DFT results

crystal  space group  system  method  vibrational energy ħω of He in the fixed host (lowest of three modes) [meV]  vibrational energy ħω of He in the fixed host (middle of three modes) [meV]  vibrational energy ħω of He in the fixed host (highest of three modes) [meV]
CW  P-6m2, no. 187  He bound to the C vacancy, He coordinated by 4 W and 1 C  r2SCAN  35  47  106
IrO2  P42/mnm  interstitial He, most stable site, He next to 6 O and 2 Ir  r2SCAN  30  66  127